{"formula": "substitutional Mo at the Ta site 1.3 Å below the Al-terminated Al₃Ta(110) surface", "xc": "r2SCAN+rVV10 on rescaled rev-vdW-DF2 geometries", "remark": "the same calculation in rev-vdW-DF2 missed its lab check on pure metals", "E_sub (Mo replacing Ta, solid Mo and Ta as references) [eV]": 0.17, "ΔE_seg (this site minus the equivalent site at 4.0 Å depth) [eV]": 0.17}
{"formula": "WF6 adsorbed on amorphous HfO2 with 6.7 F per nm²", "case": "coverage 0.84 per nm², intact", "xc": "r2SCAN+rVV10", "remark": "one small patch, and a learned potential made the glass; the surface is metastable, as it has a lower form; a bond of the surface opens", "net Bader charge of the adsorbate [e]": -0.47, "vacuum level shift ΔE_vac due to adsorption [eV]": 0.88}
{"formula": "CH₃C* dissociation to CH₂C* and H* on the Mo/N termination of β-Mo₂N(001)", "xc": "rev-vdW-DF2", "remark": "this method missed its lab check", "forward activation barrier from the adsorbed reactant [eV]": 0.36}
{"formula": "Re–Bi pair (neutral atoms, isolated)", "case": "collision: head-on, energy: CM frame, electronic state: lowest found", "xc": "scalar-relativistic PBE0", "remark": "not checked against measurements", "r_min at 300 eV [angstrom]": 1.045, "r_min at 1000 eV [angstrom]": 0.792, "r_min at 3000 eV [angstrom]": 0.596}
{"formula": "a-SiO₂ (4.1 OH/nm²)", "case": "etch step (*O)SiF3 + H2S(g) → *OH + SiF3(SH)(g) (H2S breaking the last Si-O back bond; once the site has reacted with 2 HF), Si site with initial Si-F bond lengths of 1.56, 1.57 and 1.57 Å and Si-O of 1.60 Å, cleavage of the 1.60 Å bond, 1.45 nm² surface cell", "xc": "HSE06-D3(BJ)//r2SCAN+rVV10", "remark": "r2SCAN+rVV10 missed its lab check on barriers; one patch of a glass that a learned potential made; one site of one small amorphous model; the surface is metastable, as it has a lower form", "Ea (from the adsorbed state) [eV]": 1.57, "TS energy relative to isolated reactants [eV]": 1.12, "reverse barrier height measured from the adsorbed product state [eV]": 0.76}
{"formula": "gas-phase reaction La(mmp)3 → La(mmp)2 + mmp", "case": "mmp: 1-methoxy-2-methyl-2-propoxo", "xc": "ωB97M(2)//PBE0-D3(BJ)", "remark": "not checked against measurements; the functionals disagree widely", "bond dissociation enthalpy (BDE) at 298 K [kJ mol⁻¹]": 524.3}
{"formula": "Ir(111) with adsorbed ZnF₂", "xc": "rev-vdW-DF2", "remark": "this method missed its lab check", "E_ads (negative if bound) [eV]": -1.35, "formation energy, ΔE_form, using solid Zn, HF gas and H₂ gas as references [eV]": -0.93}
{"formula": "a-InGaZnO₄ at a low density of 5.53 g/cm³", "case": "O atom (bonded to 2 In and 2 Zn at 1.92 to 2.30 Å), sample 8, generated by quenching, no defect introduced", "xc": "HSE06 on r2SCAN geometries", "remark": "such values missed their lab check; a learned potential made the glass", "¹⁷O quadrupole coupling C_Q (eQV_zz/h) [MHz]": 2.41}